With CHGNet 0.3.0 (machine-learned potential), we obtain for CuIr<sub>7</sub> (Fm-3m) (under biaxial strain of -1% in the (001) plane) a strain energy of 2.915 meV/atom and a direction-averaged in-plane stress σ<sub>ip</sub> (positive for tension) of -3.516 GPa. With SevenNet-l3i5 (machine-learned potential), we obtain for Ti<sub>4</sub>Ru<sub>5</sub>Al (P4/mmm) (-2.4% axial strain in the [100] direction) a strain energy of 6.511 meV/atom and a uniaxial stress (tension positive) of -6.055 GPa. Calculations on InGa<sub>3</sub>BP<sub>5</sub> (R3m) (under biaxial strain of -0.75% in the (11-20) plane) with MACE-MPA-0 (machine-learned potential) yield a strain energy of 1.053 meV/atom and a direction-averaged in-plane stress σ<sub>ip</sub> (positive for tension) of -1.127 GPa. With r²SCAN, we obtain for Li10SiP2Se12 (P42mc) (-1% uniaxial strain along [100]) a strain energy of 0.189 meV/atom and a uniaxial stress (tension positive) of -0.266 GPa.